compound	system	theory	remark	outward kinetic energy left to the CuF once it has escaped (estimated after a recoil of 5.356 eV) [eV]
initially bare Cu(111), then modified (added F: 6.1 per nm²)	recoil ejection of CuF from the surface, kick along the outward normal to the group CuF as a whole with ligands that it shared with its neighbours, which has 9 Cu-Cu and 2 F-Cu bonds to the surface and whose Cu lies 1.44 Å below the highest atom, 0.66 nm² cell at 0 K	r2SCAN molecular dynamics	not checked against measurements; may be off, as the trajectory didn't conserve energy well	0.08